RPBE predicts that the Σ51 (551)[1-10] symmetric tilt grain boundary in fcc Cu (0 K tensile test along the boundary normal without Poisson contraction, 48-site bicrystal, smallest width 2.5 Å, boundary separation 12 Å, cutoff energy 450 eV, strain referenced to the pristine bicrystal length, tensile positive) has a normal stress (at 0% strain) of -0.5 GPa, a normal stress (at 3% strain) of 3.8 GPa, a normal stress (at 6% strain) of 7.2 GPa, a normal stress (at 9% strain) of 9.9 GPa, a normal stress (at 12% strain) of 11.9 GPa and a normal stress (at 15% strain) of 13.0 GPa.